When Cu at the symmetric (11-24)[1-100] tilt GB in Ru (hcp) (substitutional (Ru replaced), solute loading 3.1 atoms per nm²) is calculated with r²SCAN, the shortest copper-ruthenium distance is 2.71 Å, the QTAIM (Bader) atomic charge of the Cu solute is 0.07 e and the GB expansion along the plane normal, referenced to the clean GB is -0.02 Å.
When the Cu-decorated Σ9 [1-10] (221) symmetrical tilt GB in CsCl-type RuAl (Cu on Al sites) (GB solute coverage = 3.75 atoms nm⁻²) is calculated with r²SCAN, the shortest copper-ruthenium distance is 2.55 Å, the shortest copper-aluminum distance is 2.62 Å, the QTAIM (Bader) atomic charge of the Cu solute is -0.04 e and the GB expansion along the plane normal, referenced to the clean GB is -0.05 Å.